First-principles data

film of Ta<sub>2</sub>N(11-2-1) (P-31m) on CdSnAs<sub>2</sub>(110) (I-42d); r2SCAN+rVV10; shortest distance across: 2.54 Å; interface dipole: -0.14 eV
film of ThNi<sub>2</sub>(10-10) (P6/mmm) on Cu<sub>2</sub>CdSnTe<sub>4</sub>(001) (I-42m); r2SCAN+rVV10 (remark: this method failed a lab check: work of separation); work of separation: 2.43 J/m²